Computed values

TPSS predicts that Zr₂TiGeO₈ (Cm, No. 8) has an effective mass of electrons of 1.49 m0. DFT (PBE) gives Mg₃ZnO₄ (Imm2, No. 44) an effective mass of electrons of 0.31 m0.